DFT results

According to HSEsol, AgAuCl4Cs2F2 in Fmmm has a computed band gap of 2.24 eV.

According to DFT (PBEsol), Au6InPd in Fmmm has a volume of 17.0 Å³/atom.

According to r2SCAN meta-GGA, Pb on the Si site in Au3RbSi in R3 (substitution level 1/7) has a substitution energy of 0.65 eV.

At the r2SCAN meta-GGA level, the (11-20) surface plane of AuHfIn in P-6m2 (11.7 Å thin film) shows a density of states within about 0.2 eV of the Fermi level of 0.676 states/eV per atom.

At the r2SCAN meta-GGA level, Nb2FePd in P4/mmm shows a density of states within about 0.4 eV of the Fermi level of 0.865 states/eV per atom.

According to r2SCAN meta-GGA, IrO4Rb4 in I4/m (remark: not the ground state) has a volume of 20.9 Å³/atom.

According to BEEF-vdW, Zr4Pd4Cu4Ga2AlIn in I-42m (remark: doubtful: it includes the strain energy of another functional's geometry) has an energy of mixing from Zr2Pd2Cu2GaAl and Zr2Pd2Cu2GaIn in the P-4m2 structure of -5.032 meV/atom.

According to DFT (PBEsol), the (100) surface plane of AlAu2Ca in Pnma (7.5 Å thin film) has a computed band gap of 0.00 eV.

At the DFT (PBEsol) level, the (100) surface plane of PbFCl-type FNdS (5.8 Å thin film) shows an electron affinity of 4.77 eV.

According to DFT (PBEsol), Pd on the Al site in A15 AlV3 (substitution level 1/8) has a lattice constant a of 4.748 Å, a mean distance from the doped site to its 12 nearest neighbours of 2.671 Å and a change in volume per atom of -0.267 %.

At the PET-MAD-S 1.6 (machine-learned potential) level, InRuScZr in P4mm shows a lowest optical phonon at the zone centre (negative if imaginary) of 81.29 cm⁻¹.

At the HSE06 hybrid DFT level, vanadium on the Ti site in tetragonal O3PbTi (doped with 12.5% vanadium) shows a computed widest gap near the Fermi level of 3.246 eV, a computed gap between filled and empty levels of 3.246 eV and a net spin moment of the cell of 1 μB.